Formula & Symmetry & Case & Method & Result \\
\hline
KBaSb & P63/mmc & - & HSE & theoretical largest E_g near the Fermi energy 0.833 eV; theoretical gap between the highest occupied and lowest unoccupied levels 0.833 eV \\
Cd₅HgSe₄Te₂ & P3m1 & neutral Te vacancy (VTe) (next to 4 Cd), relative to the pure elements, supercell of 36 atoms & GGA-PBEsol & E_f 2.25 eV \\
PbSnSSe & Cm & - & PET-OMat-S (machine-learned potential) & atomic volume 28.3 Å^3/atom \\
Sr₂Ca₂Zn₃ & R-3m & - & PET-OMat-S (machine-learned potential) & atomic volume 31.6 Å^3/atom \\
Mo2Rh3Co3 & P-6m2 & neutral Co-on-Mo antisite (site 2 of 2), 24-atom cell & GGA-PBEsol & DOS within ~0.4 eV of E_F 0.903 states/eV per atom; spin polarisation of the electronic states near the Fermi level -10.54 %; net spin magnetization integrated over the cell 10.63 Bohr magnetons; max. atomic spin moment m_s 1.930 Bohr magnetons \\
Mn3Ni & P63/mmc & - & PET-OMat-S (machine-learned potential) & B_0 112 GPa \\
Sc2MoGa5 & I4mm & Mg substituting for Sc, 1 in 8 & PET-MAD-S 1.6 (machine-learned potential) & substitution energy E_sub 1.35 eV \\
CaYPt₂ (110) surface & P4/mmm & 9.8 Å thin film & PET-OMat-S (machine-learned potential) & E_surf 0.85 J/m^2 \\
CaCo₂BP & I4mm & - & optB88-vdW & DOS within ~0.4 eV of E_F 0.451 states/eV per atom \\
Ba₂ZnIn & I4/mmm & - & HSE & atomic volume 37.3 Å^3/atom \\
barium ruthenate (BaRuO₃) & P6₃mc & - & LAK & DOS within ~0.4 eV of E_F 0.585 states/eV per atom \\
InSbSe & Pm & two-dimensional (2D) nanosheet, 2 ML & GAM & theoretical VBM–CBM gap 0.94 eV \\